formula & case & method & remark & result \\
\hline
dissociation of adsorbed Al(CH₃)₃ into adsorbed Al(CH₃)₂ and CH₃ on the Al/Rh-terminated RhAl(110) surface already bearing 7.9 CH₃ per nm² & periodic surface cell of 1.01 square nanometres & RPBE//rev-vdW-DF2 & the barrier may be too high, as the path starts above the reactants' lowest state & ETS − E(separately adsorbed products) 0.27 eV; transition-state energy referenced to the vapour-phase reactant 3.18 eV \\
CH₃OH* → CH₃* + OH* step on acac-precovered Mo(110) (2.3 acac nm⁻²) & 1.75 nm² cell, acac: acetylacetonate & rev-vdW-DF2 & this method missed its lab check on clean surfaces' barriers; the layer rearranges into a lower form than its reference; the layer has a lower arrangement that the search missed; the barrier may be too low, as DFT didn't follow the whole path & ETS − E(separately adsorbed products) 2.89 eV \\
reaction Ru(dmbd)* → Ru(CH3C(CH)C(CH2)CH3)* + H* on Ru/Si-terminated CsCl-type RuSi(110) precovered with 14.4 Si per nm² & 0.97 nm² cell, dmbd: 2,3-dimethylbutadiene & RPBE//rev-vdW-DF2 & the surface itself rearranges; an adsorbed state may be short-lived; the barrier may be too high, as the path starts above the reactants' lowest state; the layer rearranges into a higher form than its reference, and a lower one may exist; the barrier may be too low, as DFT didn't follow the whole path & ETS − E(separately adsorbed products) 1.49 eV \\
the reaction Si2H6* → 2 SiH3* on Si-terminated TaSi2(10-12) precovered with 9.2 Cl per nm² & 1.53 nm² cell & optB88-vdW//rev-vdW-DF2 & the same calculation in rev-vdW-DF2 missed its lab check on clean surfaces' barriers; the surface itself rearranges; the layer rearranges into a higher form than its reference, and a lower one may exist; the layer has a lower arrangement that the search missed; counts from the reactant's rearranged layer; the top may be too high, as its layer is in a higher form than the reactant's; may include a further rebuilding of the surface; the layer is metastable; only an estimate, as no saddle converged & ETS − E(separately adsorbed products) 1.27 eV \\
H abstraction from CH₃CH₂OH* forming CH₃CH₂O* and H* on Ru(0001) functionalized with 2.5 acac per nm² & 1.59 nm² cell, acac: acetylacetonate & RPBE//rev-vdW-DF2 & an adsorbed state may be short-lived; the barrier may be too high, as the path starts above the reactants' lowest state & ETS − E(separately adsorbed products) 1.17 eV \\
the reaction NiCl2* → NiCl* + Cl* on Al/Ni-terminated NiAl(110) precovered with 12.8 H per nm² & 0.94 nm² cell & r2SCAN+rVV10//rev-vdW-DF2 & the same calculation in rev-vdW-DF2 missed its lab check on clean surfaces' barriers; the barrier may be too high, as the path starts above the reactants' lowest state; the saddle has no imaginary mode on a rigid slab; the layer rearranges into a higher form than its reference, and a lower one may exist & ETS − E(separately adsorbed products) 0.71 eV; transition-state energy referenced to the vapour-phase reactant -2.26 eV; ΔETS relative to the clean surface (gas-phase reference for both) 0.30 eV \\
Si₃H₈* dissociating to SiH₃SiH₂* + SiH₃* on Co/Si-terminated CoSi(100) carrying 0.6 preadsorbed iPr-dad per square nanometre & 1.56 nm² cell, iPr-dad: 1,4-diisopropyl-1,4-diazabutadiene & RPBE//rev-vdW-DF2 & - & ETS − E(separately adsorbed products) 0.99 eV; transition-state energy referenced to the vapour-phase reactant -1.40 eV \\
SiH₃Cl(ads) → SiH₂Cl(ads) + H(ads) on Si-terminated IrSi(011), axes b < a < c, at an F precoverage of 5.1 nm⁻² & periodic surface cell of 1.57 square nanometres & r2SCAN+rVV10//rev-vdW-DF2 & the same calculation in rev-vdW-DF2 missed its lab check on clean surfaces' barriers & ETS − E(separately adsorbed products) 1.55 eV \\
NiCl₂(ad) → NiCl(ad) + Cl(ad) on Ni/Si-terminated NiSi(111) precovered with CH₃ at 5.2 × 10¹⁴ cm⁻² & periodic surface cell of 1.16 square nanometres & r2SCAN+rVV10//rev-vdW-DF2 & the same calculation in rev-vdW-DF2 missed its lab check on clean surfaces' barriers; the barrier may be too high, as the path starts above the reactants' lowest state; the layer rearranges into a higher form than its reference, and a lower one may exist & ETS − E(separately adsorbed products) 0.94 eV; transition-state energy referenced to the vapour-phase reactant -2.23 eV; ΔETS relative to the clean surface (gas-phase reference for both) 1.57 eV \\
the reaction NH3* → NH2* + H* on Ir(211) precovered with 9.1 NH per nm² & 1.09 nm² cell & r2SCAN+rVV10//rev-vdW-DF2 & the same calculation in rev-vdW-DF2 missed its lab check on clean surfaces' barriers; the layer rearranges into a higher form than its reference, and a lower one may exist & ETS − E(separately adsorbed products) 1.17 eV \\
the reaction SiH2I2* → SiHI2* + H* on Si-terminated PtSi(011) (axes b < a < c) precovered with 17.7 Pt per nm² & 1.58 nm² cell & r2SCAN+rVV10//rev-vdW-DF2 & the same calculation in rev-vdW-DF2 missed its lab check on clean surfaces' barriers; a pose with a barely broken bond is lower; an adsorbed state may be short-lived; the saddle is mainly another motion than the bond's breaking & ETS − E(separately adsorbed products) 1.32 eV \\
the reaction SiH2Cl2* → SiHCl2* + H* on Si-terminated NbSi2(10-12) precovered with 13.7 Si per nm² & 1.53 nm² cell & rev-vdW-DF2 & this method missed its lab check on clean surfaces' barriers; the surface itself rearranges; the layer has a lower arrangement that the search missed & ETS − E(separately adsorbed products) 1.48 eV \\
surface reaction NiCl₂_ad → NiCl_ad + Cl_ad on Si-terminated NiSi₂(111) in the presence of 6.1 coadsorbed I per nm² & periodic surface cell of 1.15 square nanometres & r2SCAN+rVV10//rev-vdW-DF2 & the same calculation in rev-vdW-DF2 missed its lab check on clean surfaces' barriers; an adsorbed state may be short-lived; further bonds break past the saddle & ETS − E(separately adsorbed products) 0.43 eV \\
N₂H₄(ads) → NH₂NH(ads) + H(ads) on Rh(211) at a CH₂CHCH₂ precoverage of 2.8 nm⁻² & periodic surface cell of 1.07 square nanometres & rev-vdW-DF2 & this method missed its lab check on clean surfaces' barriers; the layer rearranges into a higher form than its reference, and a lower one may exist & ETS − E(separately adsorbed products) 0.93 eV \\
reaction CH3CH(CH3)CH3* → CH3CH(CH2)CH3* + H* on Al-terminated γ-TiAl(110) precovered with 4.4 Al(CH3) per nm² & periodic surface cell of 1.37 square nanometres & RPBE//rev-vdW-DF2 & - & ETS − E(separately adsorbed products) 0.93 eV; transition-state energy referenced to the vapour-phase reactant 2.64 eV; ΔETS relative to the clean surface (gas-phase reference for both) 0.68 eV \\
reaction CuCl* → Cu* + Cl* on Al-terminated θ-CuAl2(001) precovered with 19.2 H per nm² & periodic surface cell of 1.46 square nanometres & r2SCAN+rVV10//rev-vdW-DF2 & the same calculation in rev-vdW-DF2 missed its lab check on clean surfaces' barriers; the surface itself rearranges; the barrier may be too high, as the path starts above the reactants' lowest state; the saddle has no imaginary mode on a rigid slab; the layer rearranges into a higher form than its reference, and a lower one may exist; the saddle is mainly another motion than the bond's breaking & ETS − E(separately adsorbed products) 1.14 eV \\
the reaction SiH3Cl* → SiH3* + Cl* on Si-terminated tetragonal WSi2(112) precovered with 4.8 CH3 per nm² & 1.24 nm² cell & RPBE//rev-vdW-DF2 & the barrier may be too high, as the path starts above the reactants' lowest state; the surface itself rearranges; the layer rearranges into a higher form than its reference, and a lower one may exist; DFT didn't follow the whole path & ETS − E(separately adsorbed products) 1.18 eV; transition-state energy referenced to the vapour-phase reactant 2.53 eV \\
surface reaction CH₂C_ad → CHC_ad + H_ad on Al-terminated Al₃Ti(110) in the presence of 10.7 coadsorbed C per nm² & periodic surface cell of 1.4 square nanometres & r2SCAN+rVV10//rev-vdW-DF2 & the same calculation in rev-vdW-DF2 missed its lab check on clean surfaces' barriers; the surface itself rearranges; the layer rearranges into a higher form than its reference, and a lower one may exist; the layer rearranges into a lower form than its reference; the layer has a lower arrangement that the search missed; counts from the reactant's rearranged layer; may include a further rebuilding of the surface & ETS − E(separately adsorbed products) 1.00 eV \\
SiHCl₃(a) → SiHCl₂(a) + Cl(a) on Si-terminated t-MoSi₂(112) predosed to a coverage of 12.1 O atoms/nm² & periodic surface cell of 1.24 square nanometres & RPBE//rev-vdW-DF2 & the surface itself rearranges; the layer has a lower arrangement that the search missed; may include a further rebuilding of the surface; the barrier may be too low, as DFT didn't follow the whole path & ETS − E(separately adsorbed products) 1.22 eV \\
reaction Al(CH₃)₃* → Al(CH₃)₂* + CH₃* on Al/Sc-terminated Al₃Sc(111) precovered with 8.6 Cl per nm² & periodic surface cell of 1.16 square nanometres & RPBE//rev-vdW-DF2 & the layer rearranges into a higher form than its reference, and a lower one may exist & ETS − E(separately adsorbed products) 1.96 eV \\
reaction Al(CH3)3* → Al(CH3)2* + CH3* on Al-terminated RuAl(100) precovered with 2.5 (EtCp) per nm² & periodic surface cell of 1.61 square nanometres & rev-vdW-DF2 & this method missed its lab check on clean surfaces' barriers; the layer rearranges into a higher form than its reference, and a lower one may exist; an adsorbed state may be short-lived; the barrier may be far too high, as the path may not begin at the reactant's lowest pose; the saddle has no imaginary mode on a rigid slab; the search may have missed a lower arrangement of the layer & ETS − E(separately adsorbed products) 0.32 eV \\
Si₃H₈(ads) → SiH₃SiH₂SiH₂(ads) + H(ads) on Si-terminated Mo₃Si(110), N(CH₃)₂-precovered at 3.7 nm⁻² & periodic surface cell of 1.35 square nanometres & rev-vdW-DF2 & this method missed its lab check on clean surfaces' barriers; the layer rearranges into a higher form than its reference, and a lower one may exist; the search may have missed a lower arrangement of the layer & ETS − E(separately adsorbed products) 0.55 eV; transition-state energy referenced to the vapour-phase reactant -1.25 eV; ΔETS relative to the clean surface (gas-phase reference for both) 0.73 eV \\